Computed values

r2SCAN+rVV10 with HSE06 band edges predicts that Se on O's site in alpha-MoO3 (Pnma) (on the 4c site with 1 Mo neighbours at a mean 1.67 Å) (remark: not converged with the cell's size; an unsure finite-size correction; a lower state may be missing; such peaks were too low in GaN) has a photoluminescence peak energy for radiative recombination of a conduction-band electron with the defect in charge state +6 of 1.32 eV.
r2SCAN+rVV10 predicts that an In atom (bonded to 3 Cl, and to O of the surface) of intact adsorbed InCl3 on low-cristobalite SiO2 (101) facet carrying trimethylsilyloxy groups at 2.4/nm² and OH at 2.4/nm² (coverage 0.61 per nm²) (remark: one of several forms of this termination) has a shortest In–Cl bond length of 2.32 Å, a longest In-Cl bond distance of 2.34 Å, an adsorbate–surface In–O bond length of 2.23 Å and a height above the topmost non-hydrogen atom of the adsorbate-free surface of -1.5 Å.
DD-r2SCAN predicts that the N-Zn pair (N_O–Zn_Ga) in beta-Ga2O3 (in its lowest form at each charge) (remark: not checked against measurements) has a relaxation volume in charge state 0 of 5.9 Å3, a formation energy sensitivity to equibiaxial tensile strain in the (001) plane for the defect with charge 0, ∂E_form/∂ε of -228 meV/% and a dE_f/dε (uniaxial stress ∥ [100], tensile ε > 0, q = 0) of -121 meV/%.
RPBE ΔSCF on r2SCAN+rVV10 geometries gives a Si atom (bonded to H and 3 Cl) of intact adsorbed SiHCl3 on Rh(111) (clean surface) (coverage 1.01 per nm²) (remark: its lab check passed, but had no case like this; at best metastable, as a reacted form is lower) a Si 2p3/2 core-level binding energy relative to EF (calibrated against one experimental peak) of 102.84 eV.
RPBE//r2SCAN+rVV10 gives the reaction Cu(CH3COO)2* → Cu vacancy + Cu(CH3COO)2(g) at a top Cu atom (originally bonded to 4 Cl) on CuCl2 (001) (1.67 nm² cell) (remark: not checked against measurements; a lower magnetic state may exist; its electronic state is in doubt) an etch product desorption energy of -0.38 eV.
PBEsol on HSE06 geometries gives the Si-Ti pair (Si_Al–Ti_Al) in 2H-AlN (charge +1, spin 1/2, about C1 symmetry, nucleus: Al with 4 N at 1.88 to 1.89 Å, 3.13 Å from the atom with the most spin) (remark: the isotropic part lacks core polarization) an isotropic hyperfine parameter a for ²⁷Al of 13.0 MHz and a ²⁷Al anisotropic hyperfine constant b (A∥ = a + 2b) of 1.30 MHz.
RPBE on r2SCAN geometries gives Rh migration by the vacancy mechanism in ZrSi2 (Cmcm) (on Si's site, paired with a vacancy of Si, axes c < a < b, rich limits set by the pure elements or spontaneous vacancies, ignoring other compounds) (remark: the same calculation in r2SCAN missed its lab check; diffusion in real samples may be far faster) an activation energy of diffusion with equilibrium vacancies, Zr-rich of 1.55 eV and an activation energy of diffusion with equilibrium vacancies, Si-rich of 2.38 eV.
r2SCAN+rVV10 gives a single hafnium atom on the (10-10) face of ruthenium (remark: this method missed its lab check on metal adatoms; the slab's magnetism may be an artefact) an energy of adsorption from the free atom (negative for stable adsorption) of -7.789 eV.
HSE06-D3(BJ)//r2SCAN+rVV10 gives the etch step H(g) → H (on the site's neighbour Ge), with the surface's Si-Ge parted (the first reaction of H• near the Si-Ge back bond of (*Ge)2SiCl2; once the site has reacted with 1 Cl2) on Si0.5Ge0.5(100)-(2×1), with one Cl on each dimer atom (near the site: one Ge that starts bonded to Si at 2.37, Si at 2.39, Si at 2.42 and Ge at 2.47 Å, 1.22 nm² cell) (remark: includes the strain of a crowded layer; its k-points omit Γ, so the gap may be too wide; one random arrangement of the alloy; the saddle may be that of another motion) a calculated band gap of the thin slab at the transition state, including surface states of 1.89 eV.
RPBE//rev-vdW-DF2 gives the surface reaction MoF6(ads) + Si(ads) → MoF5(ads) + SiF(ads) on Mo(111) (remark: the path may rise further; only an estimate, as no saddle converged) an E_act vs. separately adsorbed reactants of 0.80 eV.
HISS gives a near-interface dangling-bond defect on a C atom bonded to three Si atoms, in SiO2 on the polar (0001)/(000-1) surfaces of 4H-SiC (0.8 Å into the 4H-SiC from interface 2, the C face, (000-1), of 4H-SiC against SiO2, total charge +1, reaction: C-H → bare C + H on a nearby anion) (remark: one path at one site in one model; the same calculation in HSE06 missed its lab check) an energy of the transition state relative to the neutral passivated site alone and a hole at the valence edge of 4H-SiC of 2.23 eV.
hybrid DFT (HSE06) predicts that the N-S pair (N_O–S_O) in wurtzite ZnO (No. 186) (charge 0, spin 1/2, about Cs symmetry, nucleus: Zn with 3 O at 1.96 to 1.99 Å and 1 N at 1.97 Å, 1.97 Å from the atom with the most spin, mean of 2 alike) has a ⁶⁷Zn electric quadrupole coupling e²qQ/h of 6.21 MHz, a η of 0.50, a N↑ − N↓ in the atom's Voronoi cell of 0.028 electrons, a s-projected spin magnetization within the atom's PAW sphere of -0.001 electrons, a net p-electron spin within the atom's projector augmented-wave sphere of 0.006 electrons and a d contribution to the site's PAW-sphere spin magnetisation of 0.022 electrons.
DFT-PBEsol gives the band of the Si-H stretch of SiH bonded to three Si (2 modes per cell) beside the reacting site before the step Ge2H6(g) → GeH3* + GeH3* (at two bonded surface atoms (bare Ge and bare Ge)) on otherwise H-covered Si(110) (1.3 nm² cell) (remark: not checked against measurements) an IR band intensity per simulation cell (electric field along the surface normal) of 16 km/mol.
B3LYP-D4/C-PCM predicts that the aqueous cleavage of the Si-N bond of Si(NHSiH3)2(NH2)-NH2 (a cluster model of silicon nitride) by F⁻ with NH4⁺ (3 further explicit waters, etchant at 1 mol/L, its parts already together, associative path) (remark: this method missed its lab check; ωB97M-V's Si-N barriers are far below those from measured etch rates) has a free-energy increase ΔG at 25 °C between the two states identified by ωB97M-V as setting the barrier of 55.6 kJ mol⁻¹.
RPBE on r2SCAN geometries gives Ti dissolved in W (No. 223) (remark: the same calculation in r2SCAN missed its lab check on differences between solutes) an activation energy for vacancy-mediated diffusion at equilibrium, referenced to the most stable site of 6.35 eV.
LAK on r2SCAN geometries gives an In atom (neighbours O at 2.16, 2.17, 2.22 and 2.23 Å; nearest metal Ga at 3.14 Å; 4.79 Å from the defect) with the most spin in its sphere at an O vacancy holding one H (charge 0; as H on metal; the missing O was bonded to 1 In and 2 Ga; nearest metals Ga at 1.9 Å, In at 2.2 Å, Ga at 2.3 Å, Ga at 3.1 Å and Ga at 3.5 Å) in amorphous In-Ga-O with In:Ga = 1:5 (remark: a learned potential made the glass; this form is never the stable one in HSE06) a s-projected atomic spin population (PAW sphere) of 0.125 electrons, an α minus β p-electron population in the atom's PAW sphere of 0.079 electrons and a l = 2 spin population in the atom's PAW augmentation sphere of 0.005 electrons.
HSE06 on r2SCAN geometries predicts that an O atom (bonded to 2 In and 1 Ga at 1.82 to 2.12 Å) in amorphous In-Ga-O with In:Ga = 1:2 (defect-free, quenched sample 4) (remark: such values missed their lab check; a learned potential made the glass) has a nuclear quadrupole coupling constant C_Q of ¹⁷O of 5.23 MHz.
ωB97M-V//r2SCAN+rVV10 predicts that GaMe3 adsorbed on GaN(0001), with three F for every four top Ga atoms (coverage 0.95 per nm², reacted: split into GaC2H6 (on F and Ga) and CH3 (on Ga), 1 Ga-C bond opened) (remark: not checked against measurements; the slab has an unscreened polarization field; other products may be lower) has a reactive adsorption energy relative to the gas-phase molecule (negative = exothermic) of -3.26 eV.
r2SCAN+rVV10//rev-vdW-DF2 predicts that the bond-breaking step SiBr3CH3* → SiBr3* + CH3* on the Mo/Si-terminated (110) slab of tetragonal MoSi2 (remark: the same calculation in rev-vdW-DF2 missed its lab check) has a transition-state energy relative to the adsorbed reactant of 1.85 eV and an energy of the activated complex relative to the reactant in the gas phase of -0.34 eV.
DD-PBE0 on HSE06 geometries predicts that the Ca-Li pair (Ca_Hf–Li_i) in monoclinic HfO2 (charge 0, spin 1/2, about C1 symmetry, nucleus: Hf with 7 O at 2.05 to 2.20 Å, 3.52 Å from the atom with the most spin) (remark: this charge is never the stable one) has a N↑ − N↓ in the atom's Voronoi cell of -0.004 electrons.
DFT (r2SCAN) gives Sr,W-codoped polar orthorhombic Hf0.5Zr0.5O2 (Pca2₁) with 6.25% Sr and 6.25% W on the cation sites (stress-free, one quasi-random Hf14Zr14Sr2W2O64 cell, uniform polarization reversal through the tetragonal structure) (remark: not checked against measurements) a ΔEsw (switching barrier) of 17.8 meV per formula unit, an energy offset of the reversed-polarization state from the starting state, without dopant migration of -13.1 meV per formula unit and a Ps = ΔP/2 along the c axis of 47.9 μC/cm².
DFT (r2SCAN) gives an O atom (bonded to 4 Zn; 3.10 Å from the defect) at two interstitial H from a split H2 (charge 0; as one H on metal and a hydroxyl; the metals nearest to either H are Zn at 1.6 Å, Zn at 1.7 Å, Zn at 2.5 Å, Zn at 2.5 Å and In at 2.7 Å) in amorphous In-Zn-O with In:Zn = 1:3 (remark: not checked against measurements; a learned potential made the glass; includes a lasting rearrangement of the glass; with the core hole its sign may differ) an initial-state contribution to the O 1s binding energy shift from the average over O atoms in the defect-free film of -0.08 eV and an initial-state O 1s core-level shift (CLS) from the same atom's binding energy in the pristine structure of -0.08 eV.
a mean-field microkinetic model on optB88-vdW//rev-vdW-DF2 (worse than guessing on published processes) gives thermal ALD of Ni on Ni(111) from Ni(tmeda)Cl2, then H2O2 (doses: 10 Pa for 2 s then 100 Pa for 10 s, with 5 s purges, tmeda: tetramethylethylenediamine) (remark: this model missed its lab check; the model has no sink for the precursor's carbon, so any that stays limits growth; no growth of Ni, with solid NiO favoured; that may be false, as this functional puts deposition too far uphill) a net areal density of Ni atoms added per cycle at 200 °C of 0.00 atoms/nm², a net areal density of Ni atoms added per cycle at 300 °C of 0.00 atoms/nm² and a net areal density of Ni atoms added per cycle at 400 °C of 0.00 atoms/nm².
r2SCAN ΔSCF on r2SCAN+rVV10 geometries gives an F atom (in F5W; bonded to W; F-W 1.84 Å; one of 2 alike) of the adsorbed product of the step O-H* + WF6 → O-WF5* + HF on hydroxylated bixbyite In2O3(111), with 3.4 bridging OH per nm² (coverage 0.56 per nm²) (remark: not checked against measurements; the product may have lower forms) an initial-state contribution to the fluorine 1s chemical shift from fluorine bonded to tungsten in WF6 vapour of -1.43 eV.
r2SCAN+rVV10 with HSE06 band edges predicts that Gd on As's site in monoclinic As2Se3 (P21/c) (on the 4e site with 3 Se neighbours at a mean 2.42 Å) (remark: 4f levels left out) has a (+2/0) CTL above the VBM of 0.34 eV and a (+2/0) CTL below the CBM of 1.66 eV.
G0W0@ωB97X-D3(BJ)//ωB97X-D3(BJ) predicts that gaseous GeH2(CF3) (name: dihydrido(trifluoromethyl)germanium) (remark: not checked against measurements) has a BE of occupied level 13 (levels counted from the highest, degeneracies grouped) of 23.4 eV, a BE of occupied level 14 (levels counted from the highest, degeneracies grouped) of 38.1 eV and a BE of occupied level 15 (levels counted from the highest, degeneracies grouped) of 40.6 eV.
r2SCAN+rVV10 gives an unsupported ultrathin film of rutile-phase GeO2 (P42/mnm) consisting of 6 cation planes parallel to (110) (2×1 cell, bare, doped with 2 Al for Ge and 1 O vacancy per 36 Å² cell, dopants in the second cation layer) (remark: not checked against measurements) a solution energy (taking up corundum and giving off rutile GeO2) of 0.658 eV per Al and a doping-induced change in the vacuum level difference (dopant-side surface minus opposite surface) of -2.19 eV.
DFT (r2SCAN) predicts that an O atom (bonded to 3 Ga; to 3 Ga and 1 Zn without the defect; 2.34 Å from the defect) at an O vacancy (charge 0; the missing O was bonded to 1 Ga and 3 Zn; nearest metals Zn at 1.5 Å, Ga at 2.2 Å, Zn at 2.4 Å, Zn at 2.6 Å and Ga at 3.1 Å) in amorphous indium gallium zinc oxide with an atomic ratio of In:Ga:Zn = 1:3:6 (remark: not checked against measurements; a learned potential made the glass; it may ionize in a larger cell; with the core hole its sign may differ) has an initial-state contribution to the O 1s binding energy shift from the average over O atoms in the defect-free film of 0.80 eV and an initial-state O 1s core-level shift (CLS) from the same atom's binding energy in the pristine structure of -0.07 eV.
r2SCAN on r2SCAN+rVV10 geometries predicts that an N atom (in C12H29N3Ta; bonded to C and Ta; accepting an H bond from O) of the adsorbed product of the step O-H* + Ta(NtBu)(NEt2)3 → O-Ta(NtBu)(NEt2)2* + HNEt2 on hydroxylated hexagonal La2O3(0001), with 10.0 OH per nm² (coverage 0.83 per nm²) (remark: one of several forms of this termination; the surface is metastable, as it has a lower form; the product may have lower forms; a little less sure, as it converged slowly) has a Bader charge on N in the core-hole state, including the charge of the hole of -1.19 e and a screening electrons gained by the adsorbate with the core hole (Bader count, which overstates charge transfer) of 0.22.
HSE06 (relaxed in HSE06) gives H at an interstitial site in amorphous Ga-Sn oxide (Ga:Sn = 1:1 at. ratio) (mean over sites) (remark: a learned potential made the glass; not checked against measurements; the RPA puts such levels lower in energy) a +1/-1 charge-state transition level measured downward from the CBM (non-hydride configurations excluded at -1) of -0.99 eV.
r2SCAN+rVV10 gives a neutral Sb atom on N's site in clean InN(0001)-2×2 with In adatoms (1.30 nm² cell) (remark: includes a rearrangement of the surface) a net Bader charge on the Sb atom, fourth atomic layer of -0.82 e.
r2SCAN+rVV10 predicts that an individual Sb adatom at the Ir(111) B-step with triangular microfacets (remark: the program warned about an electronic state) has an energy at the lower step edge relative to the terrace of -0.643 eV.